DFT results

With PBEsol, we obtain for Ti diffusion along the Σ13 (31-40)[0001] symmetric tilt grain boundary in hcp Ru (remark: the same calculation in r2SCAN missed its lab check) a ΔE_seg (reference: most stable solute site in bulk Ru, negative = segregation favored) of -0.87 eV.